DFT results

tetragonal LaAg35 (110) [P4/mmm] / DFT (r2SCAN) / specific surface energy 0.93 J/m2
rhombohedral Li7AgCo8C32O32 (10-11) [R3m], without spin polarization / DFT (r2SCAN) / specific surface energy 0.16 J/m2
orthorhombic Mn4FeCo3 (001) [Immm] / DFT (r2SCAN) / specific surface energy 2.16 J/m2
monoclinic Pb2PtHfSn2O12 (011) [P2/c] / DFT (r2SCAN) / specific surface energy 1.29 J/m2
LiZnTi4O8 [F-43m], (110) surface / DFT (r2SCAN) / specific surface energy 1.20 J/m2
orthorhombic Ir2Te3Se3 (011) [Fdd2] / r2SCAN+rVV10 (remark: may be polar) / specific surface energy 0.83 J/m2
orthorhombic Ba3AgCu2S3F3 (011) [Pmmn] / DFT (r2SCAN) / specific surface energy 0.49 J/m2
cubic NaScTi6N8 (100) [Fm-3m] / DFT (r2SCAN) / specific surface energy 1.15 J/m2